compound	space group	method	bulk modulus B [GPa]
Co3ZnGa2	P6/mmm	r2SCAN	132
Li5AsSe4Cl2	Amm2	r2SCAN+rVV10	29
ordered ZnSe0.2S0.8	P3m1, No. 156	r2SCAN	75
PbY2F8	C2/m, No. 12	r2SCAN	94
Sr3AsP2	P-62m, No. 189	r2SCAN	46
AuBe5-type ZrNi5	-	r2SCAN	197
Ca2(O2)F2	C2/m, No. 12	r2SCAN+rVV10	98
C6ON4	P2_1/c, No. 14	r2SCAN+D4	6
Cu(AsF6)F	Imma, No. 74	r2SCAN+U	19
MnSn2	I4/mcm, No. 140	r2SCAN	56
ZrTiC	R3m	r2SCAN	131
Fe4CoAl2	R-3m, No. 166	r2SCAN	156